{"compound": "Ti2Ni2GeSi3", "space_group": "Pm, no. 6", "method": "LDA", "N(E) within ~0.2 eV of EF [states/eV per atom]": 0.586}
{"compound": "AsPS3", "space_group": "C2/m, no. 12", "system": "at the lattice parameters of AsPSe3", "method": "PBE+D3(BJ)", "remark": "without LO-TO splitting", "ω_max(Γ) [cm⁻¹]": 440}
{"compound": "ZrTi7Si8", "space_group": "Pmmm, no. 47", "method": "PET-MAD-S 1.6 (machine-learned potential)", "remark": "without LO-TO splitting", "ω_max(Γ) [cm⁻¹]": 396}
{"compound": "GaAl5N6", "space_group": "R3, no. 146", "method": "PBEsol", "volume per atom [Å³ per atom]": 10.6}
{"compound": "SnPtS4", "space_group": "C2/m, no. 12", "method": "PBE+D3(BJ)", "hole eff. mass (directional harmonic avg.) [m_0]": 0.865}
{"compound": "C49 zirconium disilicide", "system": "biaxial ε∥ = -1%, (001) plane", "method": "revPBE", "N(E) within ~0.2 eV of EF [states/eV per atom]": 0.207}
{"compound": "sodium yttrium oxide (NaYO2)", "space_group": "I41/amd, no. 141", "system": "at the lattice parameters of NaLuO2", "method": "PBE", "average nearest-neighbor distance ⟨dNN⟩ [Å]": 2.268, "average Y-site bond length (6 nearest neighbors) [Å]": 2.274}
{"compound": "monoclinic HfO2", "space_group": "P21/c", "system": "-2.25% biaxial strain in the (001) plane, other dimensions held", "method": "PBEsol", "me* [m_0]": 1.09}
{"compound": "ScIn2AlO6", "space_group": "R3, no. 146", "system": "at the lattice parameters of ScGa2AlO6", "method": "PBE", "me* [m_0]": 0.39}
{"compound": "MgZnO2", "space_group": "P-4m2, no. 115", "system": "+2.4% biaxial strain in (100), no Poisson relaxation", "method": "rigid-ion Morse (force field)", "remark": "without LO-TO splitting", "ω_max(Γ) [cm⁻¹]": 566}
{"compound": "In2AsSb", "space_group": "P-4m2", "method": "PET-OMat-S (machine-learned potential)", "formation energy per atom [eV per atom]": -0.16}
{"compound": "Pb3HfSn2O9", "space_group": "Cmmm, no. 65", "method": "LAK", "remark": "doubtful: it includes the strain energy of another functional's geometry", "formation energy per atom [eV per atom]": -2.14}